| compound | space group | theory | volume [Å3/atom] |
|---|---|---|---|
| rhombohedral BiUO₄ | R3̄m | HSE06 hybrid DFT | 13.4 |
| cubic MoMnCo₂ | F4̄3m | r2SCAN meta-GGA | 12.6 |
| orthorhombic YGa₄N₅ | Cmc2₁ | r2SCAN meta-GGA | 12.5 |
| DyFeC | P42/mmc | r2SCAN meta-GGA | 15.8 |
| triclinic RbSrSi₂NH₆F₂₂ | P1 | r2SCAN meta-GGA | 12.9 |
| triclinic Ba₂Al₂Te₅ | P1 | r2SCAN meta-GGA | 39.7 |
| NiRh4Bi5 | Cmmm | r²SCAN+rVV10 | 20.9 |
| trigonal CuPI₅ | P3 | r²SCAN+rVV10 | 37.0 |
| Sc46Ta15Al47 | Fm-3m | r2SCAN meta-GGA | 19.0 |
| rhombohedral La₂Cr₂B₃ | R3̄m | r2SCAN meta-GGA | 16.9 |
| trigonal Gd₃Ni₂Pb | P3̄m1 | r2SCAN meta-GGA | 23.9 |
| tetragonal LiBC₂O₆ | I4̄2d | r2SCAN meta-GGA | 9.9 |
| orthorhombic LaAuRuO₄ | Pmc2₁ | r²SCAN+U | 13.8 |
| monoclinic WFe₃P₂ | P2₁/m | r2SCAN meta-GGA | 11.7 |
| IrP2O5 | P1 | r²SCAN+rVV10 | 12.7 |
| Ga2TaO3 | P1 | r2SCAN meta-GGA | 13.9 |